[RPBE//r2SCAN+rVV10] clean W(110) surface, H2 adsorbed on a full inhibitor layer of methanesulfonic acid (bound by MeSO3H → CH3SO3* + ½ H2; 6.1 per nm²), supercell area of 1.48 nm² (remark: r2SCAN+rVV10 missed its lab check on layers' densities and losses): energy change on adsorption of the intact molecule (negative if bound) = 0.00 eV
[r2SCAN+rVV10] a-Si3N4 surface bearing 4.3 NH2 groups and 4.3 NH groups per nm², tetrakis(dimethylamido)molybdenum adsorbed on a full inhibitor layer of acetylacetone (enol) (bound by Hacac + NH2* → C5H7O2* + NH3; 3.4 per nm²), less one molecule per cell,, supercell area of 1.16 nm² (remark: not checked against measurements; one patch of a glass that a learned potential made; the slab has a lower form): energy change on adsorption of the intact molecule (negative if bound) = -1.03 eV
[r2SCAN with semicore states] a-InGaZnO4 at a low density of 5.24 g/cm³, Ga atom (bonded to 4 O at 1.83 to 1.87 Å), defect-free, melt-quenched sample 7 (remark: such values missed their lab check; a learned potential made the glass): ⁷¹Ga NMR quadrupolar coupling parameter C_Q = 9.3 MHz
[r2SCAN+rVV10] vacuum-separated HfO2 (001) slab containing 6 cation planes and constructed from the non-centrosymmetric orthorhombic structure (space group Pca2_1), after in-plane cell relaxation, using pre-relaxation areas, no surface passivation, c as polar axis, P+ and P− faces as cut (remark: not checked against measurements; the film left that phase as it relaxed, and what it became depends on the search): cation Bader charge averaged over cation layer 1 (layer 1 at the positive polar face) = 2.59 e, cation Bader charge averaged over cation layer 2 (layer 1 at the positive polar face) = 2.65 e, cation Bader charge averaged over cation layer 3 (layer 1 at the positive polar face) = 2.65 e, cation Bader charge averaged over cation layer 4 (layer 1 at the positive polar face) = 2.65 e, cation Bader charge averaged over cation layer 5 (layer 1 at the positive polar face) = 2.65 e, cation Bader charge averaged over cation layer 6 (layer 1 at the positive polar face) = 2.59 e
[r2SCAN] interstitial C at the asymmetric 33.6° grain boundary (-2 -13 5)/(-3 -3 2) (Σ33) in bcc Mo, site ranked 72 of 76 from the most stable by a learned potential, 0.72 solute atoms per nm² (remark: not checked against measurements): energy change on moving the solute from its most stable site in bulk Mo to this site (negative if bound) = 0.01 eV
[transition-state theory with Eckart tunneling on ωB97M-V//ωB97X-D3(BJ)] gas-phase proton-transfer reaction SiCl(CH3)3 + HCOOH → Si(CH3)3(OCHO) + HCl (remark: this method missed its lab check on rates): log10 k at 100 °C (high-pressure limit, k in cm³ molecule⁻¹ s⁻¹) = -28.7, log10 k at 200 °C (high-pressure limit, k in cm³ molecule⁻¹ s⁻¹) = -25.8, log10 k at 300 °C (high-pressure limit, k in cm³ molecule⁻¹ s⁻¹) = -23.9, log10 k at 400 °C (high-pressure limit, k in cm³ molecule⁻¹ s⁻¹) = -22.5
[HISS] interstitial O in amorphous Ga-Zn oxide (Ga:Zn = 2:1), at a site where it rests at charge 0 as a peroxide ion, with O bonded to Zn at 1.94 Å, Ga at 2.20 Å, and O bonded to Ga at 1.90 Å, Zn at 2.00 Å (remark: a learned potential made the glass; not checked against measurements, and a related check on crystals missed; one site in one model): (0/2−) transition level below the conduction band = 1.61 eV, (0/2−) transition level above the valence band = 2.62 eV
[r2SCAN+rVV10//rev-vdW-DF2] Al(C2H5)3 adsorbed on the Al/Co-terminated CoAl(110) surface (remark: the same calculation in rev-vdW-DF2 missed its lab check on binding energies; some starts fell apart, so it may be short-lived; the slab's lower magnetic state isn't used): harmonic free energy of adsorption at 10 Pa and 200 °C = -0.47 eV, harmonic free energy of adsorption at 10 Pa and 300 °C = -0.18 eV, harmonic free energy of adsorption at 10 Pa and 400 °C = 0.11 eV
[a collision-limit estimate on ωB97M(2)//PBE0-D3(BJ)] gas-phase reaction [LiF]2 → 2 LiF (remark: not checked against measurements): common logarithm of an upper bound on the high-pressure-limit rate constant in s⁻¹ at 200 °C = -10.6, common logarithm of an upper bound on the high-pressure-limit rate constant in s⁻¹ at 300 °C = -5.9, common logarithm of an upper bound on the high-pressure-limit rate constant in s⁻¹ at 400 °C = -2.6
[LAK with a full core hole on r2SCAN geometries] indium gallium oxide (amorphous, 1 In per 1 Ga), O atom (neighbours In at 2.03 Å (which has 6 O), In at 2.07 Å (6 O), In at 2.14 Å (6 O)), defect-free, melt-quenched sample 3, broadened by 1 eV, energy scale aligned to the experimental peak of ZnO (remark: such values missed their lab check; a learned potential made the glass): O K-edge onset energy (σ = 0.25 Mb) = 531.51 eV, O K-edge XAS centroid (528–548 eV) = 537.97 eV, O K-edge XANES peak energy (peak 1 of 2) = 533.8 eV, O K-edge XAS peak position (peak 2 of 2) = 538.6 eV
[r2SCAN] amorphous In-Ga-Zn oxide (In:Ga:Zn = 2:1:1), In atom (bonded to 6 O; 2.65 Å from the defect) at an O vacancy (charge +2; the missing O was bonded to 2 In and 2 Zn; nearest metals Zn at 2.2 Å, Zn at 2.4 Å, In at 2.5 Å, In at 2.7 Å and Ga at 2.9 Å) (remark: not checked against measurements; a learned potential made the glass; includes a lasting rearrangement of the glass; without the cell's charged background, about 0.2 eV higher per unit of positive charge; with the core hole its sign may differ): In 1s XPS binding energy shift (initial-state approximation) referenced to the mean of all In sites in the defect-free film = -0.17 eV, initial-state In 1s core-level shift (CLS) from the same atom's binding energy in the pristine structure = 0.20 eV
[r2SCAN-D4//rev-vdW-DF2] SnCl2 sublimation as Sn2Cl4 vapor (2 formula units per gas molecule), chain structure, space group Pnma, 4 formula units per primitive cell (remark: the same calculation in rev-vdW-DF2 missed its lab check on differences between like compounds): static energy of sublimation ΔE_sub, phonons and molecular vibrations excluded = 137.3 kJ/mol, latent heat of sublimation at 298 K = 132.9 kJ/mol
[a collision-limit estimate on r2SCAN-D4//PBE0-D3(BJ)] gas-phase reaction [AlMe2(NEt2)]2 → 2 AlMe2(NEt2) (remark: not checked against measurements): common logarithm of an upper bound on the high-pressure-limit rate constant in s⁻¹ at 200 °C = -3.0, common logarithm of an upper bound on the high-pressure-limit rate constant in s⁻¹ at 300 °C = 1.1, common logarithm of an upper bound on the high-pressure-limit rate constant in s⁻¹ at 400 °C = 3.9
[PBEsol] Zr-substituted perovskite SrTiO3 (1 Zr on Ti sites per 4 formula units), pseudomorphic (001) layer, equibiaxial strain +3%, crystal symmetry P1, pseudocubic axis convention a ≤ b (remark: not checked against measurements; for one orientation of the dopants): lattice parameter a = 4.066 angstrom, lattice constant b = 4.066 angstrom, unit-cell dimension c = 3.856 angstrom, volume per f.u. = 63.73 Å3, mean bridging-anion bond angle between neighbouring octahedra = 163.4 deg, maximum lattice angle deviation from 90° = 0.1 deg
[r2SCAN+rVV10] Hf0.25Zr0.75O2 (polar orthorhombic Pca2₁) doped with Sr on 3.12% of the cation sublattice and charge-balanced by vacancies on 1.56% of O sites, fully relaxed, single Zr24Hf7SrO63 SQS (remark: not checked against measurements): arithmetic mean of the Voigt and Reuss bulk moduli = 205 GPa, polycrystalline shear modulus in the Hill approximation = 104 GPa
[ωB97M-V//ωB97X-D3(BJ)] the gas-phase dissociation Mo(NtBu)(NH2)⁻ → Mo(NH2)⁻ + NtBu (remark: not checked against measurements): energy of dissociation at 0 K = 4.84 eV
[scalar-relativistic PBE0] neutral O atom interacting with a neutral Pd atom in vacuum, lowest-energy state found, with respect to the isolated atoms (remark: not checked against measurements): pair potential V(r) at r = 0.2 Å = 6995.2 eV, pair potential V(r) at r = 0.25 Å = 4348.3 eV, pair potential V(r) at r = 0.3 Å = 2831.7 eV, pair potential V(r) at r = 0.35 Å = 1931.1 eV, pair potential V(r) at r = 0.4 Å = 1372.5 eV, pair potential V(r) at r = 0.45 Å = 1003.9 eV
[RPBE] diffusion of the Ru vacancy along the Σ7 (321)[-111] symmetric tilt grain boundary in CsCl-type RuAl (remark: not checked against measurements): defect segregation energy with respect to bulk RuAl (negative = bound) = -0.90 eV
[r2SCAN] cubic Cu (No. 225), interstitial carbon atom paired with a substitutional fluorine atom on the copper site, 108-site supercell, pair distance 3.44 Å, no shared host neighbors, C coordinated to 6 Cu: V_rel(pair) − ΣV_rel(isolated defects) = 0.0 Å3, largest shift in position of any host atom = 0.15 angstrom, Bader charge on C = -0.95 e, d_min(C-Cu) = 1.89 angstrom, Bader charge on F = -0.75 e, d_min(F-Cu) = 2.22 angstrom
[r2SCAN] tetragonal Al3Nb (No. 139), fluorine displaced off-center from the niobium lattice site, D0₂₂ phase: relaxation volume V_rel calculated with a supercell of 256 lattice sites = 3.0 Å3, shortest defect–Al distance = 1.94 angstrom, displacement of the F defect atom from its site center = 1.41 angstrom
[r2SCAN] an O vacancy in amorphous In-Zn oxide (In:Zn = 1:1), mean over O sites bonded to 4 Zn (remark: a learned potential made the glass; not checked against measurements): energy offset from the mean O site, q = +2 = -0.19 eV
[RPBE//rev-vdW-DF2] the reaction RhCp(CO)2* + H* → Rh(CO)2* + CpH* on Rh(111) (remark: the path may rise further; only an estimate, as no saddle converged): activation barrier from reactants adsorbed at infinite separation = 0.69 eV
[CCSD(T)//ωB97X-D3(BJ)] the gas-phase dissociative electron attachment e⁻ + C2H3Cl → CH2CCl⁻ + H, parent molecule: chloroethylene (remark: not checked against measurements): thermochemical threshold at 0 K = 2.89 eV
[HSE06 (partly with r2SCAN force constants) + T-matrix and Boltzmann transport] GaAs, point defect Mg_i, charge state +2, free-carrier scattering neglected, defect concentration 1 × 10²⁰ cm⁻³ (remark: the same calculation in r2SCAN missed its lab check on dopants that give free carriers; the defect's scattering is probably a little low): mode-averaged phonon-defect scattering rate at ν = 0.5 THz = 0.0063 ns⁻¹, mode-averaged phonon-defect scattering rate at ν = 1 THz = 0.15 ns⁻¹, mode-averaged phonon-defect scattering rate at ν = 1.5 THz = 1.6 ns⁻¹, mode-averaged phonon-defect scattering rate at ν = 2 THz = 21 ns⁻¹, mode-averaged phonon-defect scattering rate at ν = 3 THz = 60 ns⁻¹, mode-averaged phonon-defect scattering rate at ν = 4 THz = 64 ns⁻¹
[rev-vdW-DF2] reaction MoI4* + Si* → MoI3* + SiI* on Si-terminated tetragonal MoSi2(112) (remark: this method missed its lab check; a lower path, on which other bonds change too, may exist): activation barrier from reactants adsorbed at infinite separation = 0.90 eV
[r2SCAN] amorphous indium gallium zinc oxide with an atomic ratio of In:Ga:Zn = 2:3:1, O atom (bonded to 1 In, 1 Ga and 1 Zn; 3.77 Å from the defect) at an O vacancy (charge 0; the missing O was bonded to 2 In and 1 Ga; nearest metals In at 2.2 Å, In at 2.3 Å, Ga at 2.9 Å, In at 3.0 Å and Zn at 3.4 Å) (remark: not checked against measurements; a learned potential made the glass; it may ionize in a larger cell; with the core hole its sign may differ): O 1s XPS binding energy shift (initial-state approximation) referenced to the mean of all O sites in the defect-free film = 0.54 eV, initial-state O 1s core-level shift (CLS) from the same atom's binding energy in the pristine structure = -0.04 eV
[r2SCAN+rVV10] SiO2 (amorphous, surface OH: 4.1 nm⁻²), band of the Si-O stretch of OH bonded to Si (mixed with the motion of the slab's own bonds; 2 modes per cell) at the reacting site after the step O-H* + Si(nPr)(OMe)3 → O-Si(nPr)(OMe)2* + MeOH, simulation cell of 1.5 nm² (remark: such values missed their lab check in r2SCAN+rVV10; one small patch, and a learned potential made the glass; the product may have lower forms; less sure, as it couples to atoms that were held): intensity-weighted average harmonic wavenumber = 963 cm^-1, harmonic frequency with H replaced by D = 968 cm^-1
[RPBE on rescaled r2SCAN geometries] cubic IrAl (No. 221), freestanding 1.06-nm-thick (110)-oriented thin film, 5 layers of atoms, upper face decorated with ordered chlorine adatoms (7.9 nm⁻²), J ∥ [001], T = 300 K (remark: not checked against measurements; the adsorbed atoms are so close that they probably repel and overlap): ballistic conductance per unit width at E − EF = -0.2 eV = 10.1 G₀/nm, ballistic conductance per unit width at E − EF = -0.1 eV = 9.46 G₀/nm, ballistic conductance per unit width at E − EF = +0.1 eV = 8.66 G₀/nm, ballistic conductance per unit width at E − EF = +0.2 eV = 7.52 G₀/nm
[PBEsol] oP10-CrB4, structure optimized with r2SCAN, axes chosen so that b > a > c: vF (Fermi-surface average) = 4.41 ×10⁵ m/s
[r2SCAN] fluorite-type CoSi2 (Fm-3m), Ge on Si's site (remark: not checked against measurements): principal value of the isotropic elastic dipole tensor, P (positive = expansive) = 3.4 eV
[HSE06 on r2SCAN geometries] one additional Mg atom in a densified amorphous SiO2 network, total charge +1, EF halfway between the band edges, sample mean over cells with the metal at each cell's lowest-energy site (remark: not checked against measurements; the glass is a bond-switching model; charge or spin leaves the guest in some cells): dissolution energy with respect to a free Mg atom = -0.95 eV
[DD-r2SCAN] AlN, point defect Ni_Al, net spin moment: 2 μB for charge -1, 1 μB for charge -2: (−/2−) double acceptor level above the valence band = 5.64 eV, (−/2−) double acceptor level below the conduction band = 1.01 eV